Computed values

distrontium copper trioxide (Sr₂CuO₃) (Immm, orthorhombic), -2% uniaxial strain parallel to [001] | r2SCAN+rVV10 | density of states N(E) averaged over approximately E_F ± 0.2 eV 0.109 states/eV per atom | total energy per atom referenced to zero strain 3.697 meV per atom | uniaxial stress (tension positive) -4.266 GPa
LaNi₂ScSn₂ (P-3m1, trigonal), applied [11-20]–[0001] shear of +1.5% | MACE-MPA-0 (machine-learned potential) | lowest zone-center optical phonon frequency (negative if imaginary) 59.92 cm-1
MgPb₂SnTe₄ (P2/m, monoclinic) | DFT-r2SCAN | orientationally averaged effective hole mass (harmonic average) 0.066 m_0
Pd4Zn2CdSn (P4/mmm) | DFT-PBEsol | lowest zone-center optical phonon frequency (negative if imaginary) 58.55 cm-1
Mg₅SSe₄ (I4/mmm, tetragonal), (001) in-plane biaxial strain of +0.75% | DFT-r2SCAN | lowest zone-center optical phonon frequency (negative if imaginary) 69.73 cm-1 | average ε_∞ 5.577 | long-wavelength refractive index n_∞ averaged over polarisation directions 2.362 | birefringence n_∥ − n_⊥ relative to the optic axis -0.010
Ba₃MgO (Pm-3m, cubic) | BLYP | lowest zone-center optical phonon frequency (negative if imaginary) 54.58 cm-1
CaB2O4 (Cccm) | DFT-r2SCAN | heat of formation -2.82 eV atom⁻¹; vs experimental value: CaB2O4 (orthorhombic): formation enthalpy -2077 kJ/mol (298 K)
LaO₂ScTe (I4mm, tetragonal) | PET-OMat-S (machine-learned potential) (remark: without LO-TO splitting) | highest optical phonon frequency at Γ 457 cm-1